{"formula": "cesium hexafluorobromate", "sg": "R-3m", "case": "uniaxial strain ε = -3% along [0001]", "xc": "GGA-PBEsol", "energy relative to the unstrained cell [meV/atom]": 0.830, "uniaxial stress, positive in tension [GPa]": -0.461}
{"formula": "Hf3Ge2", "sg": "P4/mbm", "case": "+6.75% shear strain between [001] and [110]", "xc": "PET-OMAD-S (machine-learned potential)", "energy relative to the unstrained cell [meV/atom]": 24.12, "shear stress [GPa]": 6.225}
{"formula": "Mn2CrGeS6", "sg": "R3", "case": "uniaxial ε_[0001] = +4.5%, ε⊥ = 0", "xc": "MACE-MPA-0 (machine-learned potential)", "energy relative to the unstrained cell [meV/atom]": 9.896, "uniaxial stress, positive in tension [GPa]": 3.860}
{"formula": "Sr4PdAu3", "sg": "Pmm2", "case": "uniaxial strain ε = +0.75% along [001]", "xc": "r²SCAN", "energy relative to the unstrained cell [meV/atom]": 0.221, "uniaxial stress, positive in tension [GPa]": 0.368}
{"formula": "ordered Mg0.5Cd0.5Sn2O3", "sg": "Pm", "case": "-1% (001) biaxial strain", "xc": "MACE-MPA-0+D3(BJ) (machine-learned potential)", "energy relative to the unstrained cell [meV/atom]": 0.302, "mean in-plane stress, positive in tension [GPa]": -0.243}
{"formula": "PtNi2In4", "sg": "R-3m", "case": "uniaxial strain ε = -1.5% along [0001]", "xc": "MACE-MPA-0 (machine-learned potential)", "energy relative to the unstrained cell [meV/atom]": 0.842, "uniaxial stress, positive in tension [GPa]": -0.932}
{"formula": "magnesium boron nitride", "sg": "P4/mmm", "case": "uniaxial strain ε = +0.5% along [001]", "xc": "r²SCAN", "energy relative to the unstrained cell [meV/atom]": 0.194, "uniaxial stress, positive in tension [GPa]": 1.337}
{"formula": "Bi2Se2Te", "sg": "R3m", "case": "+1% (0001) biaxial strain", "xc": "r²SCAN+D3(BJ)", "energy relative to the unstrained cell [meV/atom]": 1.514, "mean in-plane stress, positive in tension [GPa]": 0.797}
{"formula": "C6H3Cl3", "sg": "C2/c", "case": "-2.4% (001) biaxial strain", "xc": "PET-OMat-S+D3(BJ) (machine-learned potential)", "energy relative to the unstrained cell [meV/atom]": 0.950, "mean in-plane stress, positive in tension [GPa]": -0.397}
{"formula": "Hf3CoNi2Si3", "sg": "P3m1", "case": "uniaxial strain ε = +4.5% along [0001]", "xc": "SevenNet-0 (machine-learned potential)", "energy relative to the unstrained cell [meV/atom]": 6.843, "uniaxial stress, positive in tension [GPa]": 2.883}
{"formula": "ordered InAs0.875Sb0.125", "sg": "R3", "case": "uniaxial strain ε = +3% along [11-20]", "xc": "SevenNet-0 (machine-learned potential)", "energy relative to the unstrained cell [meV/atom]": 2.800, "uniaxial stress, positive in tension [GPa]": 1.066}
{"formula": "cesium silver bismuth bromide double perovskite", "case": "+1% (111) biaxial strain", "xc": "TPSS", "energy relative to the unstrained cell [meV/atom]": 0.556, "mean in-plane stress, positive in tension [GPa]": 0.258}
{"formula": "MnCoPd2Ni2", "sg": "P2/m", "case": "uniaxial strain ε = -0.75% along [010]", "xc": "HSE06", "remark": "doubtful", "energy relative to the unstrained cell [meV/atom]": 0.396, "uniaxial stress, positive in tension [GPa]": -1.175}
{"formula": "MgZn5S3Te3", "sg": "P3m1", "case": "uniaxial strain ε = +1.5% along [11-20]", "xc": "PET-OMAD-S+D3(BJ) (machine-learned potential)", "energy relative to the unstrained cell [meV/atom]": 1.065, "uniaxial stress, positive in tension [GPa]": 0.984}
{"formula": "Sc2PdSb3", "sg": "P-4m2", "case": "+1.5% (001) biaxial strain", "xc": "SevenNet-l3i5 (machine-learned potential)", "remark": "doubtful: it relaxed to a cell whose proportions differ from the given one's by over 8%", "energy relative to the unstrained cell [meV/atom]": 4.421, "mean in-plane stress, positive in tension [GPa]": 2.066}
{"formula": "anti-rutile dititanium nitride", "case": "-1.2% (100) biaxial strain", "xc": "HSE06", "energy relative to the unstrained cell [meV/atom]": 3.307, "mean in-plane stress, positive in tension [GPa]": -3.778}